Computed values

formula, space group, system, theory, remark, result
orthorhombic PbCsBr₃, -, -1.5% biaxial strain in the (010) plane, DFT (r2SCAN), -, theoretical bandgap energy 3.18 eV
SrCuMnGe2, I-4m2, +3% uniaxial strain along [001], TM, doubtful: the cell isn't fully relaxed, total magnetic moment per atom 0.73 μB per atom